First-principles data

[HISS] PtPdNi₂Si₂ (P4mm), neutral antisite Si on the Pt sublattice, 24-atom cell: electronic density of states near the Fermi level (within about 0.4 eV) = 0.206 states/eV per atom
[HSE] Ag₄SnSe₅ (I4/m), neutral Ag vacancy, 40-atom cell: electronic density of states near the Fermi level (within about 0.4 eV) = 0.360 states/eV per atom
[DD-RSH-CAM] Ga₄Al₂P₃As₃ (Pm), neutral antisite Al on the As sublattice (site 1 of 3), 24-atom cell: computed largest spacing between adjacent energy levels near the Fermi level = 0.284 eV, computed HOMO-LUMO gap = 0.000 eV
[GGA-PBEsol] Ga₂AlAs₃ (100) (C2), 18.0 Å film: ionization potential = 5.1 eV
[HSE] TaMoSi₂C₄ (112̄0) (P3m1), 7.8 Å film (remark: doubtful: it includes the strain energy of another functional's geometry): E_surf = 2.1 J m⁻²
[r²SCAN] ScPd₂Zn₃ (P6/mmm), substitutional Pt impurity at the Pd site, 8.33% Pt: electronic density of states near the Fermi level (within about 0.4 eV) = 0.511 states/eV per atom
[GGA-PBEsol] La₂FeAlO₆ (I4/m), neutral La vacancy, 40-atom cell, from the pure elements (remark: not the ground state; doubtful): ΔEf = 8.4 eV
[HSEsol] MgC2 (P42/mnm), Te substituting for Mg, 12.5% Te: computed largest spacing between adjacent energy levels near the Fermi level = 1.243 eV, computed HOMO-LUMO gap = 1.243 eV
[HISS] CdGaNO (100) (Pca2₁), 11.6 Å film: ionization potential = 6.3 eV
[PBEsol+DMFT] FeCoNi₂ (P3̄m1): largest screened d-shell local moment in the paramagnetic phase = 1.796 μB, largest unscreened (instantaneous) d-shell local moment = 2.376 μB
[HSE03] ordered Hf₀.₅Zr₀.₅Ge (R3̄m): electronic density of states near the Fermi level (within about 0.4 eV) = 0.220 states/eV per atom
[SOGGA] Mn2Fe2Co (Fmmm), (010) surface, 5.9 Å film (remark: doubtful): computed Eg = 0.0 eV
[EAM (force field)] Ta₂WMo₈ (001) (C2/m), 13.6 Å film: E_surf = 2.6 J m⁻²
[r²SCAN+D3(BJ)] ZrPd2O6 (P-31m), (11-20) surface, 5.1 Å film: conduction band minimum below the vacuum level = 6.3 eV
[DFT-LDA] Al₅Sb₃Se₃ (Pmm2), substitutional Si impurity at the Al site (next to 3 Sb and 1 Se), 1 in 20: computed largest spacing between adjacent energy levels near the Fermi level = 0.724 eV, computed HOMO-LUMO gap = 0.000 eV
[HSE] Cr3FeCo8 (Cm) (remark: doubtful: it includes the strain energy of another functional's geometry): ΔE_mix vs. Cmcm CrCo₂ and Cmcm FeCo₂ = 284.0 meV atom⁻¹
[r²SCAN+rVV10] Ga₂Al₅P₄As₃ (R3m), substitutional N impurity at the P site (site 3 of 4), 1 in 16: substitution energy = 0.2 eV
[MACE-MPA-0 (machine-learned potential)] Cu3Au-type Pd₃Sn, substitutional Mn impurity at the Sn site, 1 in 8: substitution energy = 1.1 eV
[r²SCAN] Nb₂W₂Mo (110) (Fmm2), 7.8 Å film: E_surf = 3.2 J m⁻²
[WC] CaPdIn (P31m), neutral Pd vacancy (next to 3 Ca and 6 In), 27-atom cell, from the pure elements (remark: doubtful: it includes the strain energy of another functional's geometry): ΔEf = 1.7 eV
[GGA-PBEsol] LaCu₂InGe (100) (P4/nmm), 8.5 Å film: work function φ = 4.0 eV
[HSE12s] ordered AgTe₀.₅S₀.₅ (100) (Cmc2₁), 8.9 Å film (remark: doubtful: this k-mesh is coarse for a metal): ionization potential = 5.5 eV
[PET-OMat-S (machine-learned potential)] SrScSb (I4/mmm), substitutional Hf impurity at the Sc site, 1 in 10: substitution energy = 0.9 eV
[mBEEF] Li4ZnN2 (R-3m), (11-20) surface, 9.0 Å film: ionization potential = 4.2 eV
[DFT-LDA] LaNbPO (P4/nmm), (100) surface, 12.0 Å film: electronic density of states near the Fermi level (within about 0.2 eV) = 0.406 states/eV per atom
[DFT-LDA] CdSn₂As₂ (R3̄m): electronic density of states near the Fermi level (within about 0.4 eV) = 0.313 states/eV per atom
[GGA-PBEsol] TiTa₂W₂Mo₄ (C2/m): lowest optical-branch frequency at the BZ center (negative for an imaginary mode) = 114.8 cm^-1
[PET-OMAD-S (machine-learned potential)] V₂MoPd (110) (P4/mmm), 8.7 Å film: E_surf = 2.3 J m⁻²
[vdW-DF3-opt2] Mn₂CoNi (C2/m): electronic density of states near the Fermi level (within about 0.4 eV) = 1.360 states/eV per atom
[r²SCAN+rVV10] CdZnS2 (I-4m2), In substituting for Zn, 1 in 8: substitution energy = 1.3 eV
[r²SCAN+D3(BJ)] Hf2ZrTi2S10 (C2/m), sheet, 1 layer: harmonic average of the effective mass of holes over crystal directions = 0.232 mₑ
[HSE] CuCdHgAlSe₄ (I4̄): V/N = 25 Å^3/atom